First-principles data

| Compound | Symmetry | System | Functional | Result | expt. |
|---|---|---|---|---|---|
| OZn | - | (11-20) slab, 8.2-Å-thick slab | HSE06@PBE | theoretical smallest direct gap 2.961 eV | bulk OZn (wurtzite, P63mc): band gap 3.37 eV |
| monoclinic GeNi2Si | P21/m | (001) slab, 11.3-Å-thick slab | DFT (r2SCAN) | surface energy 1.54 J/m2 | - |
| monoclinic NbO10Ta2V | Pm | - | DFT-PBE | formation energy -2.62 eV/atom | - |
| CoNiGeSi | Pmm2 | (110) surface, 6.7 Å film | DFT (LDA) | density of states within about 0.2 eV of the Fermi level 0.677 states/eV per atom | - |
| tetragonal rutile O2V | - | - | DFT-PBEsol | formation energy -2.47 eV/atom | formation enthalpy -713 kJ/mol, or -2.46 eV/atom (tetragonal) |
| δ′-NTi2 | - | oxygen incorporated on the nitrogen sublattice, 1 out of 10 | DFT (r2SCAN) | substitution energy -1.46 eV | - |
| HfTiSi4 | P21/m | neutral Hf vacancy, 24-atom cell, from the pure elements | MACE-MPA-0 (machine-learned potential) | formation energy 3.69 eV | - |
| monoclinic AuNi | C2/m | (001) slab, 17.1-Å-thick slab | EAM (force field) | surface energy 1.33 J/m2 | - |
| monoclinic As3PSn2Zn2 | C2 | - | DFT (r2SCAN) | formation energy -0.27 eV/atom | - |
| cubic Ta | Im-3m | (001) slab, 16.4-Å-thick slab | DFT-PBEsol | work function 3.92 eV | work function 4.15 eV (single crystal, (001) face) |
| L21 InMnNi2 | - | (110) slab, 8.4-Å-thick slab | DFT-PBEsol | work function 4.59 eV | - |
| monoclinic Nb2PdS6 | C2/m | two-dimensional crystal, 1-layer slab | DFT (LDA) | theoretical band gap 0.00 eV | - |
| clinoenstatite-type GeMgO3 | - | (001) slab, 7.6-Å-thick slab | HSE06@PBE | ionization energy 7.94 eV | - |
| hexagonal CSi | P-6m2 | two-dimensional crystal, 1-layer slab | rev-vdW-DF2 | cleavage energy 0.44 J/m2 | - |
| rhombohedral NbSTe | R3m | two-dimensional crystal, 4 monolayers | PBE+D3(BJ) | theoretical band gap 0.00 eV | - |
| triclinic AgAuPt3 | P-1 | - | PET-OMat-S (machine-learned potential) | bulk modulus 176 GPa | - |